Task: estimate the rVV10 result for Si2CGe in P3m1.
Answer: density of states within about 0.4 eV of the Fermi level 0.235 states/eV per atom

Q: What does GGA-PBEsol give for the point defect Mn_Cr in WCrSi4 (tungsten chromium silicide) in C2/m (1 in 6)?
A: The density of states within about 0.4 eV of the Fermi level is 0.201 states/eV per atom, the spin polarisation near the Fermi level is 6.47 %, the net spin moment of the cell is 0.337 μB and the largest spin moment on one atom is 0.285 μB.

Q: What does rSCAN give for ordered TiSi0.5Ge0.5 in C2/m?
A: The density of states within about 0.4 eV of the Fermi level is 0.571 states/eV per atom.

Q: What does r2SCAN meta-GGA give for fcc Ga?
A: The density of states within about 0.4 eV of the Fermi level is 0.369 states/eV per atom.

Q: What does GGA-PBEsol give for Nb2Mo2Ge3Si5 in Amm2?
A: The density of states within about 0.4 eV of the Fermi level is 0.300 states/eV per atom.

Q: What does r2SCAN meta-GGA give for a neutral Ti vacancy (next to 6 N) in Ti5CN4 in C2/m (30-atom cell)?
A: The density of states within about 0.4 eV of the Fermi level is 0.287 states/eV per atom.

Q: What does r2SCAN meta-GGA give for the point defect Ta_W in RuWO5 (ruthenium tungsten oxide) in Pmma (1 in 4)?
A: The density of states within about 0.4 eV of the Fermi level is 0.180 states/eV per atom.

Task: estimate the GGA-PBE result for anti-NiAs-type NbN.
Answer: density of states within about 0.4 eV of the Fermi level 0.213 states/eV per atom

Q: What does GGA-PBEsol give for C substituting for N (next to 4 Nb and 2 Ta) in TaNbN2 in Pmm2 (6.25% C) (remark: doubtful)?
A: The density of states within about 0.4 eV of the Fermi level is 0.173 states/eV per atom.

Q: What does GGA-PBE give for Sn substituting for Pd (site 4 of 4) in Ba2Pd7Hg3O14 in C2/m (1 in 7)?
A: The density of states within about 0.4 eV of the Fermi level is 0.216 states/eV per atom.

Q: What does GGA-PBEsol give for the point defect Ag_Pt (next to 2 Au and 10 Pt) in Pt3Au intermetallic in Cmmm (8.33% Ag)?
A: The density of states within about 0.4 eV of the Fermi level is 1.015 states/eV per atom.

Task: estimate the GGA-PBE result for the point defect O_i[0] in Pd3Li3Al2 intermetallic in Pmm2 (32-atom cell).
Answer: density of states within about 0.4 eV of the Fermi level 0.363 states/eV per atom

Task: estimate the GGA-PBEsol result for Ni substituting for Cu in Li2CuSn in F-43m (25% Ni) (remark: doubtful).
Answer: density of states within about 0.4 eV of the Fermi level 0.341 states/eV per atom

Q: What does WC give for the point defect Zr_Ti in TiSb2 (titanium antimonide) in I4/mcm (1 in 8)?
A: The density of states within about 0.4 eV of the Fermi level is 0.426 states/eV per atom.

Q: What does GGA-PBEsol give for V substituting for Ta in TaNbC2 in R-3m (1 in 7)?
A: The density of states within about 0.4 eV of the Fermi level is 0.351 states/eV per atom.

Task: estimate the GGA-PBE result for Pb2BiSbS6 in C2/m.
Answer: density of states within about 0.4 eV of the Fermi level 0.302 states/eV per atom